the Ru(tmm)(CO)₃/(CH₃)₃CNH₂ thermal ALD process for Ru on Ru(0001) (doses: 10 Pa for 2 s then 100 Pa for 10 s, with 5 s purges, tmm: trimethylenemethane) was studied in a mean-field microkinetic model on rev-vdW-DF2 (worse than guessing on published processes) (remark: this model missed its lab check; the model has no sink for the precursor's carbon, so any that stays limits growth; no growth of Ru, with solid C favoured; that may be false, as this functional puts deposition too far uphill; not yet steady), where its net per-cycle Ru growth at 300 °C equals 0.040 atoms/nm².